## amorphous In-Ga-O with In:Ga = 1:5, Ga atom (bonded to 4 O and 1 H; to 4 O without the defect; 1.79 Å from the defect) at an O vacancy holding one H (charge -1; as H on metal; the missing O was bonded to 3 Ga; nearest metals Ga at 1.8 Å, Ga at 1.8 Å, Ga at 2.6 Å, Ga at 3.4 Å and Ga at 3.5 Å)
DFT (r2SCAN) results
remark: such values missed their lab check; a learned potential made the glass; metals trap two of the electrons, and in HSE06 such forms are almost never as stable as charge +1; includes a lasting rearrangement of the glass
⁷¹Ga quadrupolar coupling constant C_Q: 23.1 MHz
η<sub>Q</sub>: 0.72

## In-Ga-Zn oxide (amorphous, 1:3:2 metal atomic ratio), Ga atom (neighbours O at 1.83, 1.89 and 1.93 Å; H at 1.55 Å; nearest metal Ga at 3.11 Å; 1.55 Å from the defect) at an O vacancy with one H 3.8 Å away (charge -1; as H on metal; the missing O was bonded to 3 Ga; the metals nearest to the vacant site are Ga at 1.4 Å, In at 2.1 Å, Zn at 2.4 Å, Ga at 3.3 Å and Ga at 3.4 Å)
DFT (r2SCAN) results
remark: such values missed their lab check; a learned potential made the glass; metals trap two of the electrons, and in HSE06 such forms are almost never as stable as charge +1
⁷¹Ga quadrupolar coupling constant C_Q: -27.5 MHz
η<sub>Q</sub>: 0.38

## glassy Ga<sub>2</sub>O<sub>3</sub>, Ga atom (bonded to 5 O at 1.81 to 2.14 Å), pristine structure from quench run 8
r²SCAN with semicore states results
remark: such values missed their lab check; a learned potential made the glass
⁷¹Ga quadrupolar coupling constant C_Q: 22.9 MHz

## In-Ga-Zn oxide (amorphous, 1:2:1 metal atomic ratio), Ga atom (bonded to 4 O at 1.80 to 1.88 Å), pristine structure from quench run 8
r²SCAN with semicore states results
remark: such values missed their lab check; a learned potential made the glass; the sign means little, as η is near 1
⁷¹Ga quadrupolar coupling constant C_Q: -21.1 MHz

## amorphous Ga-Zn-O with Ga:Zn = 2:1, Ga atom (bonded to 4 O at 1.81 to 1.87 Å), pristine structure from quench run 8
LAK on r²SCAN geometries results
remark: such values missed their lab check; a learned potential made the glass; the sign means little, as η is near 1
⁷¹Ga quadrupolar coupling constant C_Q: 11.6 MHz

## amorphous Ga-Zn oxide (Ga:Zn = 5:1), Ga atom (bonded to 4 O; 3.76 Å from the defect) at an O vacancy holding one H (charge -1; as H on metal; the missing O was bonded to 3 Ga; nearest metals Ga at 1.8 Å, Ga at 1.8 Å, Ga at 1.9 Å, Zn at 3.6 Å and Ga at 3.6 Å)
DFT (r2SCAN) results
remark: such values missed their lab check; a learned potential made the glass; metals trap two of the electrons
⁷¹Ga quadrupolar coupling constant C_Q: 19.6 MHz
η<sub>Q</sub>: 0.55

## In-Ga-Zn oxide (amorphous, 1:4:1 metal atomic ratio), Ga atom (bonded to 4 O; 2.93 Å from the defect) at interstitial H (charge -1; as H on metal; nearest metals Zn at 1.7 Å, In at 1.8 Å, Ga at 2.8 Å, Ga at 2.9 Å and Ga at 3.4 Å)
LAK on r²SCAN geometries results
remark: such values missed their lab check; a learned potential made the glass; usually not the lowest form at this charge; the sign means little, as η is near 1
⁷¹Ga quadrupolar coupling constant C_Q: 17.4 MHz

## In-Ga-Zn oxide (amorphous, 3:2:1 metal atomic ratio), Ga atom (bonded to 5 O; 3.46 Å from the defect) at an O vacancy holding one H (charge +1; as H on metal; the missing O was bonded to 3 In and 1 Ga; nearest metals In at 2.1 Å, In at 2.3 Å, In at 2.3 Å, Ga at 2.4 Å and Ga at 3.7 Å)
HSE06 on r²SCAN geometries results
remark: such values missed their lab check; a learned potential made the glass
⁷¹Ga quadrupolar coupling constant C_Q: -29.1 MHz

## In-Ga-Zn oxide (amorphous, 3:1:1 metal atomic ratio), Ga atom (bonded to 4 O and 1 H; to 4 O without the defect; 2.04 Å from the defect) at an O vacancy with one H 2.8 Å away (charge -1; as H on metal; the missing O was bonded to 3 In; the metals nearest to the vacant site are In at 1.6 Å, In at 1.8 Å, In at 2.3 Å, In at 3.2 Å and Ga at 3.6 Å)
HSE06 on r²SCAN geometries results
remark: such values missed their lab check; a learned potential made the glass; it may ionize in a larger cell; metals trap two of the electrons, and in HSE06 such forms are almost never as stable as charge +1
⁷¹Ga quadrupolar coupling constant C_Q: 17.1 MHz

## amorphous Ga-Zn-O with Ga:Zn = 1:1, Ga atom (bonded to 4 O; 3.10 Å from the defect) at interstitial H (charge -1; as a hydroxyl; nearest metals Zn at 2.2 Å, Zn at 2.5 Å, Ga at 2.7 Å, Ga at 2.8 Å and Ga at 3.0 Å)
LAK on r²SCAN geometries results
remark: such values missed their lab check; a learned potential made the glass; metals trap two of the electrons
⁷¹Ga quadrupolar coupling constant C_Q: 33.5 MHz

## amorphous Ga-Zn-O with Ga:Zn = 1:2, Ga atom (neighbours O at 1.83, 1.84, 2.00 and 2.18 Å; H at 1.63 Å; nearest metal Ga at 2.93 Å; 1.63 Å from the defect) at an O vacancy holding two H (charge 0; as two H on metals; the missing O was bonded to 2 Ga and 1 Zn; nearest metals Zn at 1.7 Å, Ga at 2.3 Å, Ga at 2.3 Å, Zn at 3.4 Å and Ga at 3.4 Å)
LAK on r²SCAN geometries results
remark: such values missed their lab check; a learned potential made the glass
⁷¹Ga quadrupolar coupling constant C_Q: 20.4 MHz
η<sub>Q</sub>: 0.80

## amorphous In-Ga-O with In:Ga = 1:2, Ga atom (bonded to 4 O; 2.51 Å from the defect) at an O vacancy (charge +2; the missing O was bonded to 3 Ga; nearest metals Ga at 2.1 Å, Ga at 2.4 Å, Ga at 2.5 Å, In at 3.2 Å and Ga at 3.3 Å)
HSE06 on r²SCAN geometries results
remark: such values missed their lab check; a learned potential made the glass; the sign means little, as η is near 1
⁷¹Ga quadrupolar coupling constant C_Q: 8.5 MHz

## amorphous In-Ga oxide (In:Ga = 1:1), Ga atom (bonded to 5 O; 3.45 Å from the defect) at interstitial H (charge -1; as H on metal; nearest metals In at 1.8 Å, In at 2.1 Å, Ga at 2.7 Å, In at 3.2 Å and Ga at 3.4 Å)
DFT (r2SCAN) results
remark: such values missed their lab check; a learned potential made the glass; usually not the lowest form at this charge; includes a lasting rearrangement of the glass
⁷¹Ga quadrupolar coupling constant C_Q: -13.2 MHz
η<sub>Q</sub>: 0.49

## amorphous In-Ga-O with In:Ga = 2:1, Ga atom (bonded to 4 O and 1 H; to 5 O without the defect; 1.79 Å from the defect) at an O vacancy holding one H (charge +1; as H on metal; the missing O was bonded to 1 In and 2 Ga; nearest metals Ga at 1.8 Å, Ga at 2.0 Å, In at 2.6 Å, In at 3.3 Å and In at 3.3 Å)
HSE06 on r²SCAN geometries results
remark: such values missed their lab check; a learned potential made the glass
⁷¹Ga quadrupolar coupling constant C_Q: 27.3 MHz

## amorphous In-Ga-Zn oxide (In:Ga:Zn = 2:3:1), Ga atom (bonded to 4 O at 1.84 to 1.96 Å), defect-free, quenched sample 3
LAK on r²SCAN geometries results
remark: such values missed their lab check; a learned potential made the glass
⁷¹Ga quadrupolar coupling constant C_Q: -24.1 MHz

## amorphous phase of InGaZnO<sub>4</sub> (3 K/ps quench), Ga atom (bonded to 4 O at 1.80 to 2.00 Å), pristine structure from quench run 6
r²SCAN with semicore states results
remark: such values missed their lab check; a learned potential made the glass
⁷¹Ga quadrupolar coupling constant C_Q: 25.3 MHz